Simulation summary

1. TaTiCN (P3m1): PW91 calculated VBM–CBM gap 0.00 eV
2. ScInN2 (No. 156), 3 + 3 superlattice: PET-OMAD-S (machine-learned potential) volume per atom 14.5 A^3/atom
3. TiNbRu2 (No. 123): DFT (LDA) density of states within about 0.4 eV of the Fermi energy 0.741 states/eV per atom
4. WGaB (No. 63): DFT-PBE formation energy from the elements -0.13 eV/atom